Calculations on UPd2Sn3 (P6/mmm) with MS0 (remark: not the ground state) yield a density of states within about 0.2 eV of the Fermi level of 0.881 states/eV per atom, a spin polarisation near the Fermi level of 50.63 % and a largest spin moment on one atom of 2.698 μB.

Calculations on SnHfMoS6 (P3m1) with HISS yield a density of states within about 0.2 eV of the Fermi level of 0.150 states/eV per atom.

Calculations on C2H7N3S2 (P-1) with r2SCAN meta-GGA (remark: doubtful: it includes the strain energy of another functional's geometry) yield a formation energy of 0.0 eV per atom.

With vdW-DF-C09, we obtain for YAlCO (R-3m) ([11-20] axis strained uniaxially by -1.6%) a computed band gap of 0.4 eV.

Calculations on VW3S4Se4 (Imm2) with r2SCAN+SOC yield a density of states within about 0.4 eV of the Fermi level of 0.277 states/eV per atom.

With HSE06 hybrid DFT, we obtain for CoPtRh3Al3 (P4mm) a lowest optical phonon at the zone centre (negative if imaginary) of 80.65 cm⁻¹.

Calculations on Co2P2O7 (P2_1/c) with LAK yield a computed band gap of 1.8 eV.

Calculations on Pd4CuIn5 (P3m1) (-2% (0001) biaxial strain) with r2SCAN meta-GGA yield a volume of 18 Å³ per atom.